DFT results

1. a free-standing (011) film of 8 cation layers cut from polar orthorhombic (Pca21) HfO2, polar axis c, bare: HSE06 on r2SCAN+rVV10 geometries (remark: this method missed its lab check; it may have no barrier to the lower form; only metastable; the k-mesh can miss a band edge) ionization energy from the bulk VBM at the positive polar surface 5.96 eV, ionisation potential from the bulk valence band maximum at the negatively polarised face 8.14 eV
2. free-standing SnO2(100) thin film (rutile, P42/mnm, 6 cation layers), 2 by 1 cell, top and bottom faces each with 1 × (peroxidic O added) per 30 Å² cell: one-shot HSE06 on r2SCAN+rVV10 orbitals and geometries (remark: this method missed its lab check; the k-mesh can miss a band edge) average bulk-referenced IP of the two surfaces 10.00 eV